DFT results

r2SCAN+rVV10 gives vanadium(V) oxide (#63) an effective mass of holes in the c direction of 3.1 mₑ, a mh* along a of 4.7 mₑ and a hole effective mass along [010] of 28 mₑ.

r2SCAN+U gives orthorhombic CrEuO3 a magnetization of 1.25 T and a degree of spin polarisation at the Fermi energy of 80 %.

r2SCAN+rVV10 predicts that AsTeSe2 (#1) has a density-of-states mass md* for holes of 1.5 mₑ, an effective valence band density of states (300 K) of 4.6e+19 cm⁻³ and an energy offset between the first and second valence bands of 0.45 eV.

r2SCAN meta-GGA predicts that HfMgSc2 (#123) has a worst-axis ρ0λ of 74.3 ×10⁻¹⁶ Ω m².

HSE06 hybrid DFT predicts that TiNpI6 (#162) has a calculated energy gap of 1.94 eV.

r2SCAN meta-GGA predicts that Cu6PdSr2Si (#166) has a ΔHf of -0.18 eV per atom.

r2SCAN+U predicts that ilmenite-type MnGeO3 (R-3) has an electron DOS mass mde of 0.32 mₑ, an effective DOS Nc (T = 300 K) of 4.6e+18 cm⁻³, a gap to the next-higher conduction band in the same spin channel of 2.40 eV, a valence-band hole effective mass of 3.7 mₑ, a density-of-states mass md* for holes of 6.8 mₑ and an effective valence band density of states (300 K) of 4.5e+20 cm⁻³.

r2SCAN+rVV10 predicts that AlGaMnSe4 (#82) has an effective mass of electrons of 1.10 mₑ.